Q: What does RPBE//rev-vdW-DF2 give for the decomposition of surface-bound CH3CH2CHC to surface-bound CH3CHCHC and hydrogen adatom on Mo(110) (remark: not checked against measurements)?
A: The ΔE_rxn (species adsorbed separately) is -0.29 eV.

Q: What does r2SCAN+rVV10 give for the reaction HCOOH → O2CH* + H* (by O-H scission) on bare Ru(0001) (1.01 nm² cell) (remark: not checked against measurements)?
A: The adsorbed-product state energy with respect to the isolated reactants is -2.14 eV.